Calculated properties

Formula, Symmetry, Method, Remark, Formation energy [eV per atom]
orthorhombic Mo3W, "Cmmm, no. 65", HSE06, -, 0.0
orthorhombic ZrHfN, "Pmn21, no. 31", r2SCAN, -, -1.4
tetragonal MoCs2Br5, "P4/mmm, no. 123", PBEsol, not the ground state, -1.3
Fr2KH3, I4/mmm, PBEsol, -, -0.1
cubic AgPt6Sb, "Fm-3m, no. 225", PBEsol, -, -0.1
orthorhombic InGa4As4Bi, "Imm2, no. 44", PBEsol, -, -0.2
AlRuGa, Cmcm, MACE-MPA-0 (machine-learned potential), -, -0.5
orthorhombic TiAu2BaTe4, "I222, no. 23", HSE06, -, -0.8
tetragonal AlRhCaSi2, "I-4m2, no. 119", LDA, doubtful: it includes the strain energy of another functional's geometry, -0.7
hexagonal GaInSSe, "P63mc, no. 186", rVV10, -, -0.5
rhombohedral AgKF2, "R-3m, no. 166", vdW-DF2, -, -2.2
YPt3Ga4, P4/mmm, PBEsol, -, -0.8
tetragonal Cu2Nb3, "I4/mmm, no. 139", SevenNet-0 (machine-learned potential), doubtful: it relaxed to a cell whose proportions differ from the given one's by over 8%, 0.1
rhombohedral Bi3Ga2AlRb3H3, "R3, no. 146", r2SCAN, -, -0.4
orthorhombic CuPSe, "Pmn21, no. 31", revTPSS, doubtful: it includes the strain energy of another functional's geometry, 0.0
monoclinic V2MgI6, "C2/m, no. 12", optPBE-vdW, -, -1.0
cubic RuZrK2O6, "Fm-3m, no. 225", PBEsol, -, -2.0
HfZr3Ge2N2, P3m1, mBEEF, -, -1.2
PbAl2S4, I422, r2SCAN, -, -1.1
NaLaHf2O6, R3, r2SCAN, -, -3.5
orthorhombic Pt4ScHfMg2Sr2, "C222, no. 21", PBEsol, -, -0.8
BeCdZn2S4, R3m, WC, doubtful: it includes the strain energy of another functional's geometry, -0.8
cubic AlTl2NaF6, "Fm-3m, no. 225", PBEsol, -, -2.7
Mg2HgSn, Fm-3m, PET-MAD-S 1.6 (machine-learned potential), -, -0.1
rhombohedral YLaSeTe, "R3m, no. 160", PET-MAD-S 1.6 (machine-learned potential), -, -1.9
tetragonal Pd2IrNb3, "P4/mmm, no. 123", MS0, -, -0.5
monoclinic Al4In2AsP3Sb2, "C2, no. 5", optB88-vdW, doubtful: it includes the strain energy of another functional's geometry, -0.4
trigonal InZn3LaBa, "P3m1, no. 156", PBEsol, -, -0.3
tetragonal IrCaN, "P42/mmc, no. 131", PET-OMAD-S (machine-learned potential), doubtful: it relaxed to a cell whose proportions differ from the given one's by over 8%, -0.6
tetragonal SnInMg2Sr, "I4mm, no. 107", optB88-vdW, doubtful: it includes the strain energy of another functional's geometry, -0.4
Al8C2S7O, Cm, LDA, -, -1.0
rhombohedral TaScN2, "R3m, no. 160", HSE06, doubtful: it includes the strain energy of another functional's geometry, -1.7